Computed values

1. Cl2GeS (Pnna), Ga_Ge center: r²SCAN+rVV10, against HSE06's band edges donor level below the CBM 2.94 eV
2. δ′-NbN (P63/mmc): r²SCAN net spin moment 0.00 μ_B/atom
3. tetragonal P2Zn3: r²SCAN+rVV10 modulus of rigidity (G) 39 GPa, Young's modulus 101 GPa; vs measured: Young's modulus 98 GPa (polycrystal, ultrasonic wave velocities)
4. Mg56SnSi7N48 (F222): HSE06 calculated band gap with SOC 2.72 eV
5. AlCuSe4Sn (I-4): DD-r²SCANH with spin-orbit coupling calculated energy band gap 1.64 eV; vs measured: AlCuSe4Sn (tetragonal): band gap 1.9 eV
6. ordered HgSe0.5S0.5 (R3m): r²SCAN+rVV10 calculated energy band gap 0.00 eV
7. Ge3HNaO9Sr2 (P-1), (100) facet: r²SCAN γ_surf 0.60 J/m2
8. Tl3VSe4 (I-43m): r²SCAN+rVV10 modulus of rigidity (G) 9 GPa, Young's modulus 24 GPa